Simulation summary

Compound & Space group & Case & Functional & Remark & top zone-centre optical mode [cm-1] \\
\hline
SrInSn & P63mc, no. 186 & in the SrHgSn lattice & HSE06 & without LO-TO splitting & 153 \\
Ir2RhAl3 & Cmmm, no. 65 & +2% biaxial strain in (001), no Poisson relaxation & r2SCAN & without LO-TO splitting & 340 \\
KSbS2 & C2/c, no. 15 & - & r2SCAN & without LO-TO splitting & 335 \\
In2Al5N4As3 & Cm, no. 8 & in the In2Ga5N4As3 lattice & MACE-MPA-0 (machine-learned potential) & without LO-TO splitting & 616 \\
ordered Al0.6Ga0.4P0.2As0.8 & Imm2, no. 44 & at 2 GPa & PET-OMAD-S (machine-learned potential) & without LO-TO splitting & 425 \\
CaScGe2 & Amm2 & - & MACE-MPA-0 (machine-learned potential) & without LO-TO splitting & 230 \\
Sr3CaCl8 & I4/mmm & - & PBEsol & without LO-TO splitting & 213 \\
HfIr2Ga & I4/mmm, no. 139 & - & HSE06 & without LO-TO splitting & 201 \\
InAl5Sb6 & R3 & - & r2SCAN & without LO-TO splitting & 319 \\
rutile tantalum dioxide & P42/mnm, no. 136 & - & HSE06 & doubtful; without LO-TO splitting & 793 \\
cubic BaMoO3 & - & (001) biaxial strain, ε = +1.2% & PBEsol+U & without LO-TO splitting & 586 \\
ordered Nb0.4Ta0.6 & C2/m, no. 12 & in the Nb2Mo3 lattice & r2SCAN & without LO-TO splitting & 211 \\
HfZrPtS6 & P3m1, no. 156 & - & rVV10 & without LO-TO splitting & 335 \\
Zr2CuAl & Pmmm, no. 47 & - & PBEsol & without LO-TO splitting & 311 \\
CaLaRh2 & P4/mmm, no. 123 & - & PET-OMat-S (machine-learned potential) & without LO-TO splitting & 215 \\
Si2CN4 & Aea2 & +1.5% shear strain between [001] and [100] & PBEsol & without LO-TO splitting & 2307 \\
Sc2PdSi2 & P4/mbm, no. 127 & - & HSE06 & without LO-TO splitting & 412 \\
Ag2CoAl3 & P4/mmm, no. 123 & in the Ir2CoAl3 lattice & PBEsol & without LO-TO splitting & 464 \\
InZr3 & I4/mmm, no. 139 & - & r2SCAN & without LO-TO splitting & 202 \\
Mg2YZn3 & P4/mmm, no. 123 & - & HSE06 & without LO-TO splitting & 251 \\
MgCd5Te6 & C222, no. 21 & [010], [001] shear strain component = +4.5% & SevenNet-l3i5 (machine-learned potential) & without LO-TO splitting & 233 \\
ordered Mg0.5Cd0.5Se & P4/mmm, no. 123 & - & HSEsol & without LO-TO splitting & 183 \\
Pt2Au & I4/mmm, no. 139 & - & r2SCAN & without LO-TO splitting & 158 \\
BaIrSiO6 & P312, no. 149 & - & HSE06 & without LO-TO splitting & 780 \\